DFT results

At the RPBE level, a single Zn atom adsorbed on Ta(110) (remark: the same calculation in r2SCAN+rVV10 missed its lab check on metal adatoms) shows an E_ads (vs. isolated atom, negative = bound) of -1.206 eV.
At the r2SCAN+rVV10 level, a single Cl adatom on clean tetragonal W2N(001) (β-Mo2N structure) (remark: not checked against measurements; the slab's magnetism may be an artefact; the surface is metastable, as it has a lower form) shows an E_ads (vs. isolated atom, negative = bound) of -4.463 eV.
At the PBEsol level, a single N adatom on Cu(111) (remark: not checked against measurements) shows an E_ads (vs. isolated atom, negative = bound) of -4.120 eV.
At the PBEsol level, a single Cu atom adsorbed on W(110) (remark: the same calculation in r2SCAN+rVV10 missed its lab check on metal adatoms) shows an E_ads (vs. isolated atom, negative = bound) of -3.890 eV.
According to PBEsol, a single Co adatom on Ni-substituted Ru(0001) (Ni in 1/4 of the top layer) (remark: the same calculation in r2SCAN+rVV10 missed its lab check on metal adatoms; the added element's arrangement is assumed) has an E_ads (vs. isolated atom, negative = bound) of -4.840 eV.
According to r2SCAN+rVV10, a single Co adatom on Mo(110) covered by one pseudomorphic Ag layer (remark: this method missed its lab check on metal adatoms; the clean slab's structure differs between functionals; the added element's arrangement is assumed) has an E_ads (vs. isolated atom, negative = bound) of -2.909 eV.
According to RPBE, a single Rh atom adsorbed on Ti(0001) (remark: the same calculation in r2SCAN+rVV10 missed its lab check on metal adatoms) has an E_ads (vs. isolated atom, negative = bound) of -6.163 eV.
At the r2SCAN+rVV10 level, a single Al adatom on Ir(111) (remark: this method missed its lab check on metal adatoms) shows an E_ads (vs. isolated atom, negative = bound) of -4.766 eV.